mBJ predicts that Ba<sub>3</sub>PdO<sub>4</sub> [#139] has a median photon energy hν for optical transitions of 7.407 eV.